| compound | symmetry | method | result | expt. |
|---|---|---|---|---|
| TcTeS | F-43m | r2SCAN+rVV10 | density 6.69 g/cm³; cohesive energy 4.65 eV/atom; states at Fermi level 0.026 per eV per atom | - |
| HfTa8Al | C2/m | r²SCAN | density 15.11 g/cm³; energy above competing phases 94 meV/atom; cohesive energy 7.38 eV/atom; states at Fermi level 1.19 per eV per atom | - |
| MnPd6Bi | R-3m | r²SCAN | density 11.67 g/cm³; energy above competing phases 7 meV/atom; cohesive energy 4.07 eV/atom; states at Fermi level 0.54 per eV per atom | - |
| magnesium titanium oxide (MgTi3O6) | R3, rhombohedral | r²SCAN | density 4.26 g/cm³; energy above competing phases 16 meV/atom; cohesive energy 6.47 eV/atom | - |
| B2O3 | P63/m | r²SCAN | density 2.00 g/cm³; energy above competing phases 27 meV/atom; cohesive energy 6.70 eV/atom | B2O3 (amorphous): density = 1.81 g/cm³ (298 K); B2O3 (phase not stated): cohesive energy = 3145.7 kJ/mol (298 K, standard enthalpy of atomisation) |
| NaCaGd3Bi2Te2O13 | C2/m | r²SCAN | density 5.96 g/cm³; energy above competing phases 86 meV/atom; cohesive energy 5.08 eV/atom | - |
| La2NiSi | Pmc21 | r²SCAN | density 6.26 g/cm³; energy above competing phases 38 meV/atom; cohesive energy 4.86 eV/atom; states at Fermi level 0.57 per eV per atom | - |
| AgRh3V2O10 | R-3m | r2SCAN+rVV10 | density 5.64 g/cm³; energy above competing phases 162 meV/atom; cohesive energy 5.14 eV/atom | - |
| hafnium zirconium oxide (Hf7ZrO16) | P-1, triclinic | r²SCAN | density 9.55 g/cm³; energy above competing phases 0 meV/atom; cohesive energy 7.78 eV/atom | - |
| GeSi | P3112 | r²SCAN | density 3.62 g/cm³; energy above competing phases 67 meV/atom; cohesive energy 4.21 eV/atom | - |
| Ta2VN5 | Cmcm | r²SCAN | density 8.22 g/cm³; energy above competing phases 171 meV/atom; cohesive energy 6.58 eV/atom | - |
| MgNi4P2 | P42/mnm | r²SCAN | density 6.33 g/cm³; energy above competing phases -2 meV/atom; cohesive energy 4.44 eV/atom; states at Fermi level 0.46 per eV per atom | - |
| LaO(O3) | Pcca, orthorhombic | r²SCAN | density 4.71 g/cm³; energy above competing phases 152 meV/atom; cohesive energy 4.80 eV/atom | - |
| hafnium pyroarsenate (HfAs2O7) | P21, monoclinic | r²SCAN | density 4.74 g/cm³; energy above competing phases 18 meV/atom; cohesive energy 5.26 eV/atom | - |
| tantalum tungsten carbide (TaWC) | P4/nmm, tetragonal | r²SCAN | density 16.10 g/cm³; cohesive energy 8.26 eV/atom; states at Fermi level 0.49 per eV per atom | - |
| lanthanum palladium thorium sulfide (La3Pd12ThS16) | Fm-3, cubic | r²SCAN | density 6.55 g/cm³; energy above competing phases -9 meV/atom; cohesive energy 4.70 eV/atom; states at Fermi level 0.34 per eV per atom | - |